Calculations on NaErTe₂ in R3̄m, no. 166 with r²SCAN (remark: without LO-TO splitting) yield a top optical phonon of 156 cm-1. Calculations on ZrCu₂Pb in P6₃/mmc, no. 194 (fixed ZrCu₂Sn cell) with r²SCAN yield a mean distance to the nearest neighbour of 2.553 Å and a mean distance from the Pb site to its 6 nearest neighbours of 2.641 Å. With PET-MAD-S 1.6+D3(BJ) (machine-learned potential), we obtain for SnS2 in Fd-3m (at 2 GPa) a volume of 22.2 Å³/atom. Calculations on Pb₄HgTe₅ in I4/mmm, no. 139 (ε_biax = -1% in the (001) plane) with GFN1-xTB (tight binding) yield an energy relative to the unstrained cell of 5.297 meV/atom and a mean in-plane stress, positive in tension of -2.879 GPa. Calculations on Nb₅WCo₄ in P4/mmm, no. 123 ([001] axis strained uniaxially by +0.75%) with HSE yield a calculated band gap of 0.00 eV. With SevenNet-0 (machine-learned potential), we obtain for In₅AlP₃Sb₃ in P3m1, no. 156 (remark: without LO-TO splitting) a top optical phonon of 403 cm-1. With rev-vdW-DF2, we obtain for WPt4Cu3 in I4/mmm a calculated band gap of 0.00 eV. With optB88-vdW, we obtain for Hf3SnS5Te3 in P3m1 an energy of formation of -1.20 eV/atom. With GGA-PBEsol, we obtain for Ni₉InSn₂ in P4/mmm, no. 123 a density of states within about 0.4 eV of the Fermi level of 1.046 states/eV per atom, a spin polarisation near the Fermi level of -5.54 % and a largest spin moment on one atom of 0.075 μB. With r²SCAN, we obtain for AgLi2IrH6 in P-3m1 (-0.5% biaxial strain in the (0001) plane) a volume of 10.5 Å³/atom. Calculations on COSe in R3m, no. 160 (ε_biax = +4.5% in the (101̄0) plane) with LDA yield a lowest optical phonon at the zone centre (negative if imaginary) of 89.19 cm⁻¹. Calculations on chalcopyrite silver aluminum sulfide ([110], [001] shear strain component = +4.5%) with r²SCAN yield a mean electron mass of 0.24 m_e. With MS2, we obtain for TiAl3-type Pd3In in I4/mmm (-3% biaxial strain in the (001) plane, other dimensions held) a density of states within about 0.2 eV of the Fermi level of 0.482 states/eV per atom and a mean Fermi velocity of 5.588 10⁵ m/s. With SevenNet-0 (machine-learned potential), we obtain for SrCuCl₄ in I4/mcm, no. 140 an energy of formation of -1.52 eV/atom. With r2SCAN+rVV10, we obtain for V3HfSSe7 in Cm a mean distance from the V site to its 6 nearest neighbours of 2.511 Å. Calculations on InGa₃B₃As₇ in R3m, no. 160 with PET-MAD-S 1.6 (machine-learned potential) yield a shear modulus (Hill average) of 52.23 GPa, a Young's modulus (Hill average) of 129.1 GPa, an elastic constant C11 of 145.7 GPa, an elastic constant C12 of 40.69 GPa, an elastic constant C13 of 41.55 GPa and an elastic constant C33 of 201.9 GPa.